Calculated properties

| compound | space group | case | theory | result |
|---|---|---|---|---|
| Zr | P63/mmc | Cd migration by the vacancy mechanism, on Zr's site, paired with a vacancy of Zr | r2SCAN | magnetic moment of Cd (at the transition state) 0 μB; relaxation volume (at the transition state) -10.8 Å³; shortest Cd-Zr distance (at the transition state) 2.88 Å |
| zirconium boride | P6/mmm | cadmium interstitial migration | r2SCAN | magnetic moment of Cd (in the lowest state) 0 μB; relaxation volume (in the lowest state) 30.3 Å³; shortest Cd-B distance (in the lowest state) 2.10 Å; shortest Cd-Zr distance (in the lowest state) 2.68 Å |
| vanadium aluminium carbide | P6₃/mmc | cadmium interstitial migration | r2SCAN | magnetic moment of Cd (at the transition state) 0 μB; relaxation volume (at the transition state) 21.8 Å³; shortest Cd-Al distance (at the transition state) 2.29 Å; shortest Cd-V distance (at the transition state) 2.63 Å |